DFT results

compound & symmetry & system & method & result \\
\hline
nickel(II) telluride (NiTe) & R3m, rhombohedral & sheet, 1 monolayer & mBEEF & density of states within about 0.2 eV of the Fermi energy 0.823 states/eV per atom \\
RuCo$_2$CuAl$_4$ intermetallic & I4/mmm, tetragonal & (100) surface plane, thickness t = 7.9 Å & r²SCAN & density of states within about 0.2 eV of the Fermi energy 0.367 states/eV per atom; spin polarisation in the vicinity of the Fermi level -6.57 %; max. atomic spin moment m$_s$ 1.304 Bohr magnetons \\
zirconium gallium nitride Zr$_2$GaN & R3m, rhombohedral & (11$\bar{2}$0) surface plane, thickness t = 9.7 Å & GGA-PBEsol & density of states within about 0.2 eV of the Fermi energy 0.612 states/eV per atom \\
TiNi$_8$ intermetallic & I4/mmm, tetragonal & (100) surface plane, thickness t = 7.4 Å & r²SCAN & density of states within about 0.2 eV of the Fermi energy 0.991 states/eV per atom; spin polarisation in the vicinity of the Fermi level -62.04 %; max. atomic spin moment m$_s$ 0.960 Bohr magnetons \\
Ti$_4$RuAg intermetallic & P4/mmm, tetragonal & (110) surface plane, thickness t = 6.4 Å & HSE06 & density of states within about 0.2 eV of the Fermi energy 0.659 states/eV per atom \\
Ti2VSi3 & Amm2 & (010) surface, 3.7 Å film & LDA & density of states within about 0.2 eV of the Fermi energy 1.171 states/eV per atom; max. atomic spin moment m$_s$ 0.000 Bohr magnetons \\
Mg$_2$CuAl intermetallic & P4mm, tetragonal & (110) surface plane, thickness t = 4.2 Å & HSE06 & density of states within about 0.2 eV of the Fermi energy 0.216 states/eV per atom \\
Sc$_2$Pd$_4$ZnIn intermetallic & R$\bar{3}$m, rhombohedral & - & GAM & density of states within about 0.2 eV of the Fermi energy 0.591 states/eV per atom \\
HfNb2Se6 & C2/m & sheet, 2 layers & rev-vdW-DF2 & density of states within about 0.2 eV of the Fermi energy 0.590 states/eV per atom \\
magnesium scandium bromide MgSc$_2$Br$_6$ & C2/m, monoclinic & sheet, thickness of 3 layers & optB88-vdW & density of states within about 0.2 eV of the Fermi energy 0.657 states/eV per atom \\
iron aluminum silicide Fe$_2$AlSi & P4/mmm, tetragonal & (110) surface plane, thickness t = 3.9 Å & r²SCAN & density of states within about 0.2 eV of the Fermi energy 0.636 states/eV per atom; max. atomic spin moment m$_s$ 2.551 Bohr magnetons \\
NiAu$_2$Zn$_2$ intermetallic & - & (001) film, ~11 Å thick, indexed on the ordered crystal's axes, outermost Zn replaced by Cu & optB86b-vdW & density of states within about 0.2 eV of the Fermi energy 0.403 states/eV per atom \\